Simulation summary

formula & symmetry & case & functional & electron effective mass [m_e] \\
\hline
cubic PtRbCsI$_6$ & F-43m & (111) in-plane biaxial strain of -2.4%, no out-of-plane cell relaxation & r2SCAN meta-GGA & 0.34 \\